Within r²SCAN+D3(BJ), C₆H₅ClN₂ (No. 2) is found to have a calculated VBM–CBM gap of 2.6 eV. Within DFT-HSE06, BaPtO3 (P6322) is found to have a calculated VBM–CBM gap of 3.8 eV. Pb₂V₃HfC₂ (No. 156) was studied in DFT-r2SCAN, where its calculated VBM–CBM gap equals 0.0 eV. Within PBEsol+DMFT, Fe3PtSi4 (R3) is found to have a calculated VBM–CBM gap of 0.0 eV. In₂Al₆As₆BiSb (No. 8) (+1.5% shear strain between [100] and [010]) was studied in DFT-r2SCAN, where its calculated VBM–CBM gap equals 0.5 eV. ordered TiIn₀.₅Al₀.₅ (No. 123) (-1.6% biaxial strain in the (100) plane) was studied in DFT-HSE06, where its calculated VBM–CBM gap equals 0.0 eV. Within DFT-HSE06, ordered Mg₀.₂₅Zn₀.₅Hg₀.₂₅S (No. 82) is found to have a calculated VBM–CBM gap of 2.6 eV. C10H8BrN3O2 (P21/m) (-1% biaxial strain in the (001) plane) was studied in TPSSh, where its calculated VBM–CBM gap equals 3.1 eV. Within PBEsol+DMFT, CdPd₄O₈ (No. 166) is found to have a calculated VBM–CBM gap of 0.7 eV. ordered Mg₀.₅Zn₀.₅Pt₃ (No. 225) (-0.8% biaxial strain in the (111) plane) was studied in DFT-HSE06, where its calculated VBM–CBM gap equals 0.0 eV. BaAgP (P63/mmc) was studied in DFT (LDA), where its calculated VBM–CBM gap equals 0.0 eV. WAl4 (I4/m) was studied in OFR2, where its calculated VBM–CBM gap equals 0.0 eV.